Simulation summary

## Hf(NEtMe)4 adsorbed on bare Ta(110), undissociated, 0.81 molecules/nm²
vdW-DF2 results
remark: the same calculation in r2SCAN+rVV10 missed its lab check
adsorption energy E_ads (negative = exothermic): -1.42 eV

## amorphous InGaZnO₄ slab bearing 6.9 OH per square nanometer of surface, band of the wag of CH2 bonded to C and N (mixed with the umbrella of CH3 bonded to C; 2 modes per cell) at the reacting site before the step O-SiH2(NEt2)* + H2O → O-SiH2(OH)* + HNEt2 (earlier: SiH2(NEt2)2 binds at O-H and loses NEt2 as HNEt2), cell area 1.2 nm²
r2SCAN+rVV10 results
remark: not checked against measurements; one small patch, and a learned potential made the glass
absolute IR intensity A per cell (E-field perpendicular to the surface): 8.6 km/mol

## GaAlSb2 in P-4m2, Rh on Ga's site, an ordered alloy
r2SCAN+rVV10 with HSE06 band edges results
remark: a lower state may be missing; such peaks were too low in GaN
photoluminescence peak energy for radiative recombination of a valence-band hole with the defect in charge state -1: 0.60 eV

## AlN(0001) with 0.75 ML OH and 0.25 ML H₂O on the top-layer Al sites, etch step *Al + *OH + HCl(g) → *Al-Cl + H2O(g) (HCl turning OH into H2O), 1.00 nm² surface cell
HSE06-D3(BJ)//r2SCAN+rVV10 results
remark: one edge is a state of the slab's back; other bonds change too; the polar slab has an unscreened field; the surface is metastable, as it has a lower form
theoretical thin-slab band gap including surface states after the reaction step and removal of any gaseous product: 3.96 eV
highest occupied energy level of the slab relative to vacuum after the reaction step and removal of any gaseous product: -7.74 eV
E_LUMO − E_vac of the slab (after the step, any gaseous product desorbed): -3.78 eV

## β-Si₃N₄(0001) with OH and NH coverages of 6.0 and 6.0 nm⁻², band of the bend of NH bonded to two Si (mixed with the antisymmetric Si-N stretch of NH bonded to two Si; one mode per cell) at the reacting site after the step O-H* + SiMe3(NMe2) → O-SiMe3* + HNMe2, cell area 1.5 nm²
PBEsol results
remark: not checked against measurements; the product may have lower forms
absolute IR intensity A per cell (E-field perpendicular to the surface): 17 km/mol

## reactant-side complex in the gas-phase protolytic ligand exchange InCl₃ + (CH₃)₂NNH₂ → In(CH₃N(CH₃)NH)Cl₂ + HCl, multiplicity = 1
ωB97X-D3(BJ) results
hydrogen–chlorine distance for the bond that the reaction forms: 2.91 Å
Mayer bond order of the H–Cl bond formed in the reaction: 0.03

## TaBr₅* → TaBr₄* + Br* on Al-terminated Al₃Ta(110) with 7.2 Br nm⁻² preadsorbed, surface cell area 1.4 nm²
optB88-vdW//rev-vdW-DF2 results
remark: the same calculation in rev-vdW-DF2 missed its lab check on clean surfaces' barriers; the surface itself rearranges; the layer has a lower arrangement that the search missed; the layer rearranges into a higher form than its reference, and a lower one may exist; may include a further rebuilding of the surface; only an estimate, as no saddle converged
reaction barrier measured from the adsorbed reactant: 1.03 eV

## bulk diffusion of F in fcc Rh
r2SCAN results
remark: this method missed its lab check
Q (formation + migration): 2.46 eV

## rhombohedral Bi₂Se₃, Te_{Se} center, 6c site, 3 Bi neighbors, mean distance 2.85 Å, chemical potentials giving the lowest formation energy: Δμ(Te) = -0.49 eV, Δμ(Se) = -0.73 eV (elemental references)
r2SCAN+rVV10 with HSE06 band edges results
remark: not checked against measurements
ΔE_f(q = +2) with the Fermi energy at the VBM: 0.63 eV
ΔE_f(q = 0) with the Fermi energy at the VBM: 0.06 eV
E_form (E_F at midgap): 0.06 eV

## the aqueous equilibrium [VO(OH)3] + C6H8O7 ⇌ [VO(C6H6O7)(OH)(H2O)] + H2O, ligand, in any protonation state: citrate
ωB97M-V/C-PCM//B3LYP-D4 with no outer waters results
remark: not checked against measurements, and ωB97M-V/SMD's mean absolute error on binding constants is 9.3 log units
log10(K_eq) at T = 25 °C: -0.7

## amorphous In-Zn oxide (In:Zn = 1:2), O atom (bonded to 1 In and 3 Zn; 2.94 Å from the defect) at an O vacancy with one H 2.9 Å away (charge -1; as H on metal; the missing O was bonded to 1 In and 3 Zn; the metals nearest to the vacant site are Zn at 1.5 Å, Zn at 1.6 Å, Zn at 1.9 Å, In at 2.7 Å and In at 2.9 Å)
HSE06 on r2SCAN geometries results
remark: such values missed their lab check; a learned potential made the glass; metals trap two of the electrons, and in HSE06 such forms are almost never as stable as charge +1
¹⁷O quadrupole coupling constant (C_Q): -1.14 MHz

## Al on Ga's site with added H near the interface of amorphous Al2O3 on β-Ga2O3(-201), at a depth of 7.0 Å inside the β-Ga₂O₃, measured from interface 1
r2SCAN results
remark: one site in one model; shallow levels aren't counted; its depth differs with its charge
stable charge across the gap of β-Ga2O3: 1 e

## Si in Fd-3m, Tl on Si's site at the perfect screw dislocation, Burgers vector 1/2⟨110⟩, line along ⟨110⟩, core structure: glide set, reconstructed with a double period, one defect per 15.4 Å of line
r2SCAN results
remark: not checked against measurements
core-site defect level (0/-1) above bulk E_v: 0.36 eV
(0/-1) transition level above the bulk valence band maximum for the defect in bulk material: 0.11 eV

## a-InGaO (In:Ga = 3:1), O atom (bonded to 3 In and 1 Ga; 3.44 Å from the defect) at interstitial H (charge -1; as H on metal; nearest metals Ga at 1.7 Å, In at 2.0 Å, Ga at 2.6 Å, In at 3.6 Å and Ga at 3.7 Å)
r2SCAN results
remark: not checked against measurements; a learned potential made the glass; usually not the lowest form at this charge; without the cell's charged background, about 0.2 eV higher per unit of positive charge; with the core hole its sign may differ
initial-state O 1s core-level binding energy shift relative to the O average in the defect-free film: 0.72 eV
ΔE_B(O 1s, initial state) with respect to the same site in the defect-free cell: -0.01 eV

## the reaction Ir(MeCp)(chd)* + O* → Ir(MeCp)* + cyclo[CH(O)CHCH2CH2CHCH]* on Ir(111) precovered with 5.0 O per nm², 1.61 nm² cell, chd: 1,3-cyclohexadiene
r2SCAN+rVV10//rev-vdW-DF2 results
remark: the same calculation in rev-vdW-DF2 missed its lab check on clean surfaces' barriers; the path may rise further; only an estimate, as no saddle converged
activation energy relative to the separately adsorbed reactants: 1.09 eV

## reactant complex of the gas-phase abstraction Ni(Me-amd)2 + CH3 → Ni(CH3NC(CH3)NCH2)(Me-amd) + CH4, doublet; Me-amd: N,N'-dimethylacetamidinate
ωB97X-D3(BJ) results
C-H internuclear distance for the bond broken in going from reactants to products: 1.12 Å
Mayer bond order of the C–H bond broken in the reaction: 0.87
carbon–hydrogen distance for the bond that the reaction forms: 2.75 Å
Mayer bond order of the C–H bond formed in the reaction: 0.00

## a-GaZnO (Ga:Zn = 2:1), O atom (bonded to 2 Ga and 1 Zn; 3.11 Å from the defect) at an O vacancy (charge 0; the missing O was bonded to 2 Ga and 1 Zn; nearest metals Ga at 1.4 Å, Ga at 1.6 Å, Zn at 2.4 Å, Ga at 3.1 Å and Ga at 3.3 Å)
LAK on r2SCAN geometries results
remark: such values missed their lab check; a learned potential made the glass
¹⁷O quadrupole coupling constant (C_Q): 3.96 MHz

## antipolar orthorhombic (Pbca) ZrO2 with Ca on 3.12% of the cation sites, compensating vacancies on 1.56% of the O sites and uncompensated vacancies on 3.12% of the O sites, stress-free, one quasi-random Zr31CaO61 cell
r2SCAN+rVV10 results
remark: not checked against measurements
energy above the polar orthorhombic phase (Pca2_1): -11.3 meV per formula unit

## adsorbate-free Ru(0001), gain peak (mostly the C-O stretch of CO bonded to W; the higher in wavenumber of 2 such) in the infrared difference spectrum (after less before, reacting groups only, field normal to the surface, 20 cm-1 line width) of the step W(CO)6 → W(CO)5* + CO*, cell area 1.0 nm²
r2SCAN+rVV10 results
remark: not checked against measurements; the product may have lower forms
height-matched single-line IR intensity gained per simulation cell: 700 km/mol

## antipolar orthorhombic (Pbca) ZrO₂ doped with 6.25 cat.% Ga, charge-compensated by oxygen vacancies on 1.56% of the O sites, epitaxial constraint: polar phase (111), biaxial strain 0%, orientation of lowest energy for this phase, 1 SQS, Zr₃₀Ga₂O₆₃
LDA results
remark: not checked against measurements
total energy relative to the ferroelectric orthorhombic (Pca2_1) film: 2.1 meV per formula unit

## tin-doped 2H-WS₂ (P63/mmc) at a doping level of 7.7×10²⁰ atoms/cm³ (4.17% W-site substitution), bulk layered material, ordered neutral dopants, lattice constants fixed at pristine r2SCAN+rVV10 values, SOC neglected
TASK on r2SCAN+rVV10 geometries results
remark: not checked against measurements
theoretical band gap E_g of the undoped host: 1.374 eV

## zinc-blende SiGe, P_{Si}-Fᵢ associate, an ordered alloy, charge 0, Cs symmetry, local vibrational mode: the highest of 7, mostly of atoms other than the defect's F and P
PBEsol at r2SCAN's lattice results
harmonic frequency calculated in the 64-atom host supercell with one k-point: 421 cm⁻¹

## 4H-SiC(0001), with one H on each top Si atom, etch step (*C)3Si• + SF4(g) → (*C)3SiF + SF3(g) (the dangling bond taking F from SF4), 0.98 nm² cell
HSE06-D3(BJ)//r2SCAN+rVV10 results
remark: on the hexagonally stacked one of this polytype's two terraces
theoretical electronic gap of the starting thin slab model, counting surface states: 2.21 eV
vacuum-referenced highest occupied eigenvalue of the slab prior to the step: -5.63 eV
vacuum-aligned LUMO level of the starting slab: -3.42 eV
theoretical E_g of the thin slab at the TS, surface states included: 0.85 eV

## zinc-blende AlAs in F4̄3m, No. 216, V_{Al} center, net spin moment: 1 μB for charge -2, 0 μB for charge -3
HSE06 results
remark: such energies were too low in their lab check
vertical emission energy for radiative electron capture at charge state -2: 0.37 eV
E_abs for electron photoemission to the conduction band from q = -3 (vertical): 1.00 eV
E_em^vert (h⁺ capture, initial q = -3): 1.08 eV
optical ionization energy (vertical) for hole detrapping from charge -2: 1.72 eV

## a-InGaO (In:Ga = 1:2), Ga atom (bonded to 5 O at 1.85 to 2.10 Å), defect-free, melt-quenched sample 7
r2SCAN with semicore states results
remark: such values missed their lab check; a learned potential made the glass
⁷¹Ga quadrupolar coupling constant C_Q: -31.2 MHz

## hexagonal La2O3 in P-3m1, Hf on La's site next to a vacancy of O, charge -3, spin 1, on the O site with 4 La at a mean 2.39 Å, about Cs symmetry, nucleus: La with 6 O at 2.38 to 3.01 Å, with the most spin
DD-PBE0 on HSE06 geometries results
remark: the ground state is unsure
net spin within the atom's Voronoi cell: 0.384 electrons

## reaction ZrCpCl3* + Al* → ZrCpCl2* + AlCl* on Al-terminated D023-ZrAl3(110)
RPBE//rev-vdW-DF2 results
remark: this method puts whole depositions too far uphill
energy change of the surface reaction, each species adsorbed on its own: -0.41 eV

## vapor-phase conversion of Ru(PF₃)₄ into RuH(CH₃)(PF₃)₄ via CH₄ oxidative addition
ωB97X-D3(BJ) results
Hirshfeld charge of Ru in the first reactant: -0.05 e
bond distance d(C–H) (reactant 2, reacting bond): 1.10 Å
Mayer bond index for the C-H bond that reacts in the second reactant: 1.00
C Hirshfeld charge (reactant 2): -0.17 e

## Ni₂Si in Pnma, No. 62, In impurity, Δμ_i ≤ 0 and vacancy E_f ≥ 0 as the only bounds on the rich limits, no limits from other compounds
r2SCAN results
remark: not checked against measurements
Q_int (equilibrium, Ni-rich, from the most stable site): 6.60 eV
Q_int (equilibrium, Si-rich, from the most stable site): 5.02 eV

## ZrHfO₄ in Pc, No. 7, F_{O}-Ta_{Hf} associate, polar orthorhombic phase, Hf and Zr in alternate (001) planes, charge -2, on the O site with 2 Hf at 2.13 to 2.25 Å and 2 Zr at 2.13 to 2.26 Å, atom: F with 2 Zr at 2.15 to 2.35 Å, 1 Hf at 2.18 Å and 6 O at 2.46 to 2.78 Å, part of the defect
PBEsol ΔSCF on r2SCAN geometries results
remark: such values missed their lab check, which had only other elements
F 1s core-level shift with respect to F_O in the +1 charge state: -0.65 eV

## reaction Zr(CH3O)(MeCp)(CH3)* → Zr(CH3O)(MeCp)* + CH3* on Si-terminated ZrSi2(021) (axes c < a < b)
rev-vdW-DF2 results
remark: this method missed its lab check; DFT didn't follow the whole path
reaction barrier measured from the adsorbed reactant: 0.30 eV

## amorphous In-Ga-Zn oxide (In:Ga:Zn = 2:1:3), 11 non-hydroxyl O atoms (those within 4 Å of the defect) at interstitial H (charge -1; as a hydroxyl; nearest metals Zn at 2.3 Å, Zn at 2.4 Å, Zn at 2.5 Å, Zn at 2.6 Å and In at 2.8 Å)
r2SCAN results
remark: not checked against measurements; a learned potential made the glass; metals trap two of the electrons, and in HSE06 such forms are almost never as stable as charge +1; includes a lasting rearrangement of the glass; without the cell's charged background, about 0.2 eV higher per unit of positive charge
mean initial-state chemical shift in O 1s binding energy with respect to the same sites in the defect-free host: -0.07 eV